First-principles data

* monoclinic HfO2 [P21/c], Ba on Hf's site next to S on O's site, charge +1, spin 1/2, on the O site with 3 Hf at a mean 2.08 Å, about C1 symmetry, nucleus: O with 4 Hf at 2.12 to 2.29 Å and 1 O at 2.44 Å, 2.78 Å from the atom with the most spin: r2SCAN on HSE06 geometries (remark: this charge is never the stable one; in a test radical the isotropic part was over 25% off the all-electron value) a_iso(¹⁷O) -4.72 MHz, ¹⁷O dipolar hyperfine coupling T (A∥ = a_iso + 2T) -2.48 MHz